{"compound": "3C-CSi", "system": "(N_C–V_Si) defect complex, 3C polytype, charge 0, spin 3/2, about C3v symmetry, nucleus: Si with 4 C at 1.88 to 1.89 Å, 4.6 Å from the atom with the most spin, mean of 3 alike", "method": "DD-PBE0 on HSE06 geometries", "remark": "a state with opposed spins is lower; not HSE06's ground state; the isotropic part lacks core polarization", "²⁹Si Fermi contact term [MHz]": -2.09, "²⁹Si anisotropic hyperfine parameter b (with A∥ = a + 2b) [MHz]": -0.48}
{"compound": "α-quartz SiO2", "space_group": "P3221", "system": "interstitial C, charge -1, spin 1/2, about C1 symmetry, nucleus: Si with 5 O at 1.64 to 1.84 Å, 3.01 Å from the atom with the most spin", "method": "HSE06", "remark": "the isotropic part lacks core polarization", "²⁹Si Fermi contact term [MHz]": -34.3, "²⁹Si anisotropic hyperfine parameter b (with A∥ = a + 2b) [MHz]": -3.23}
{"compound": "diamond cubic Si", "space_group": "Fd-3m", "system": "Zn on Si's site next to a vacancy of Si, charge -1, spin 1/2, about Cs symmetry, nucleus: Si with 4 Si at 2.36 to 2.38 Å, 4.01 Å from the atom with the most spin", "method": "r2SCAN on HSE06 geometries", "remark": "the isotropic part lacks core polarization", "²⁹Si Fermi contact term [MHz]": -14.3, "²⁹Si anisotropic hyperfine parameter b (with A∥ = a + 2b) [MHz]": -2.01}
{"compound": "β-Si3N4", "space_group": "P63/m", "system": "interstitial Pt, charge +1, spin 1/2, about Ci symmetry, nucleus: Si with 4 N at 1.71 to 1.77 Å, 2.84 Å from the atom with the most spin, mean of 2 alike", "method": "r2SCAN on HSE06 geometries", "remark": "the isotropic part lacks core polarization", "²⁹Si Fermi contact term [MHz]": -1.05, "²⁹Si anisotropic hyperfine parameter b (with A∥ = a + 2b) [MHz]": -0.56}